Task: estimate the rev-vdW-DF2 result for propene adsorbed on bare Cu(111) (not dissociated, surface concentration 1.14E14 cm-2).
Answer: shortest C-Cu bond length between adsorbate and surface 2.30 angstrom